DFT results

Formula & Theory & Cu-I bond length in the transition state (breaking bond) [angstrom] & d(Al–I) at the transition state for the incipient bond [angstrom] & Transition-state imaginary-mode wavenumber with immobile slab atoms, sign dropped [cm^-1] & ZPE correction to E$_{a}$,fwd [eV] \\
\hline
AlH$_{3}$* + CuI* → AlH$_{3}$I* + Cu* step on the (001) surface of θ-CuAl$_{2}$ with Al termination & rev-vdW-DF2 & 3.60 & 3.92 & 27 & 0.00 \\